monoclinic V2ZrHfSe8 (P2/m) (external pressure of 4 GPa) was studied in HSE06+D3(BJ), where its magnetic moment equals 0.17 μ_B/atom.

Within DFT-r2SCAN, orthorhombic FeAs3O7 (C2221) (remark: not the ground state; doubtful: it relaxed to a cell whose proportions differ from the given one's by over 8%) is found to have a magnetic moment of 0.45 μ_B/atom.

orthorhombic PbCdCs2 (Cmcm) was studied in DFT-r2SCAN, where its mean atomic volume equals 48.0 A^3/atom.

CsLi3Ta4O12 (Im-3) was studied in vdW-DF-cx, where its computed E_gap equals 2.32 eV.

hexagonal AlPd3 (P63/mmc) was studied in r2SCAN+rVV10, where its near-Fermi-level density of states (DOS, window half-width ≈ 0.2 eV) equals 0.732 states/eV per atom.

cubic Ir7Zr (Fm-3m) was studied in PET-OMat-S (machine-learned potential), where its bulk elastic modulus equals 292 GPa.

rhombohedral Zr2Hf2N3 (R3m) (+0.8% uniaxial strain parallel to [0001]) was studied in DFT-r2SCAN, where its unit-cell parameter a equals 3.200 Å, its c-axis length equals 32.09 Å, its theoretical density equals 10.18 g/cm³, its average nearest-neighbor distance equals 2.262 Å, its shortest N–neighbor distance in the first coordination shell equals 2.223 Å and its maximum first-shell bond length around nitrogen equals 2.305 Å.

Within DFT-PBEsol, tetragonal Sc2YP3 (I4/mmm) is found to have a mean atomic volume of 19.5 A^3/atom.